Computed values

compound; system; method; remark; result
a-Al2O3 with a surface OH coverage of 7.2 per nm²; reaction OH* + aniline → NHPh* + H2O, cell footprint 1.11 nm²; rev-vdW-DF2//r2SCAN+rVV10; "not checked against measurements; one patch of a glass that a learned potential made; the slab has a lower form"; "ΔE_rxn (separated reactants → adsorbed products) -0.26 eV; ΔE, separated reactants → separated products 0.31 eV; byproduct desorption energy, E_des 0.57 eV"
reaction CHCCHCHC* → CCHCHC* + CH* on Mo/Si-terminated tetragonal MoSi2(110); -; RPBE//rev-vdW-DF2; not checked against measurements; ΔEr (each adsorbed species calculated separately) -0.49 eV
otherwise H-covered Si(001)-2×1, with its top three layers of Ge; "reaction Cl* + H* → HCl(g) (recombinative desorption; both atoms leave one Ge atom) with both atoms from the first of two neighbouring top atoms that aren't dimerised (GeH-Cl and GeH-H), cell cross-section 2.36 nm² parallel to the surface"; ωB97M-V//r2SCAN+rVV10; not checked against measurements; "reaction energy to the separated products 1.52 eV; energy of reaction to the adsorbed products (desorption not included) 1.37 eV; E_des (product) 0.15 eV"
Al(Me-amd)(CH3)(a) → Al(CH3)(a) + Me-amd(a) over NiAl(110) with Al/Ni termination; Me-amd: N,N'-dimethylacetamidinate; r2SCAN+rVV10//rev-vdW-DF2; this method puts whole depositions too far uphill; ΔEr (each adsorbed species calculated separately) 0.36 eV